Simulation summary

Task: estimate the MACE-MPA-0+D3(BJ) (machine-learned potential) result for SnSi$_{2}$S$_{6}$ (C2).
Answer: enthalpy of formation -0.58 eV/atom

Task: estimate the LDA result for La$_{2}$NiGeO$_{6}$ (P4/mmm) (remark: doubtful: it includes the strain energy of another functional's geometry).
Answer: enthalpy of formation -2.64 eV/atom